- InGeGaTe₃ (P3m1), Si_Ga, 1 of 4 replaced: PBEsol+SOC (remark: doubtful) substitution energy 0.71 eV
- IrNi₇ (Fm3̄m), In_Ir, 1 of 4 replaced: HSE substitution energy 0.05 eV
- C11b Cr₂Al (I4/mmm), Zn_Cr, 1 of 18 replaced: SevenNet-0 (machine-learned potential) substitution energy 0.63 eV
- MnPd₁₂Au₃ (P4/mmm), Zn_Pd (site 5 of 5), 1 of 24 replaced: r2SCAN+rVV10 (remark: doubtful: it includes the strain energy of another functional's geometry) substitution energy -1.27 eV
- Hf₂Ti₂S₅Se₃ (Pm), Cl_Se (site 1 of 3), 1 of 6 replaced: rVV10 substitution energy -1.04 eV
- weberite-type Ag₂CoAlF₇, O_F (next to 2 Co), 1 of 28 replaced: r2SCAN+rVV10 (remark: doubtful: it includes the strain energy of another functional's geometry) substitution energy 1.91 eV
- TiAl₇ (C2/m), Nb_Ti, 1 of 9 replaced: GGA-PBEsol substitution energy 0.16 eV
- Cu₂HgGeSe₂Te₂ (C2), Au_Hg, 1 of 4 replaced: r²SCAN substitution energy 0.49 eV
- ordered Ge₁.₅Si₅.₅C (P1), B_C (next to 4 Si), 1 of 4 replaced: r2SCAN+SOC (remark: doubtful: it includes the strain energy of another functional's geometry) substitution energy -0.90 eV
- BaPtBi (P6̄m2), K_Ba, 1 of 8 replaced: PET-MAD-S 1.6 (machine-learned potential) substitution energy 1.82 eV
- Hg₄Zn₂Se₃Te₃ (Pm), S_Se (site 1 of 3), 1 of 6 replaced: SCAN+rVV10 (remark: doubtful: it includes the strain energy of another functional's geometry) substitution energy -0.07 eV
- Hf2Nb2In (I4/mmm), Ag substituting for In, 1 in 5: r²SCAN substitution energy 0.60 eV
- Fe₅Co₃B₄ (Cm), Zn_Fe (site 4 of 5), 1 of 15 replaced: MACE-MPA-0 (machine-learned potential) substitution energy 0.99 eV
- MgCd₂Hg₄Te₇ (Cm), Se_Te (next to 3 Cd and 1 Hg), 1 of 21 replaced: GGA-PBEsol substitution energy -0.24 eV
- ordered Hf₀.₅Zr₀.₅Al₂ (F4̄3m), W_Zr, 1 of 4 replaced: GGA-PBEsol substitution energy 2.26 eV
- LaPd4Zn8 (C2/m), Cd substituting for Zn (14-fold site), 1 in 16: GGA-PBEsol substitution energy 0.14 eV
- AlB₂P₃ (P3m1), Ge_P (site 4 of 6), 1 of 18 replaced: TM (remark: doubtful: it includes the strain energy of another functional's geometry) substitution energy 1.65 eV
- antiperovskite Ni₃InN, Sc_In, 1 of 8 replaced: rev-vdW-DF2 (remark: doubtful: it includes the strain energy of another functional's geometry) substitution energy -1.28 eV
- AlSiCN (P3m1), vanadium substituting for Si, 1 of 18 replaced: r2SCAN+D3(BJ)-ATM (remark: doubtful: it includes the strain energy of another functional's geometry) substitution energy 2.09 eV
- MgGeP2 (I-42d), Be substituting for Mg, 1 in 10: GGA-PBEsol substitution energy 0.65 eV
- Mn₂CoAl (F4̄3m), Rh_Co, 1 of 8 replaced: MACE-MPA-0 (machine-learned potential) substitution energy -0.40 eV
- TaTi3C4 (Cmmm), Hf substituting for Ti (site 1 of 2), 1 in 12: GGA-PBEsol substitution energy 0.20 eV
- TiMoC (R3m), S substituting for C (site 2 of 2), 1 in 8: GGA-PBEsol substitution energy 0.50 eV
- Ag₂Cu (P3m1), In_Ag (site 6 of 6), 1 of 24 replaced: MACE-MPA-0 (machine-learned potential) substitution energy -0.21 eV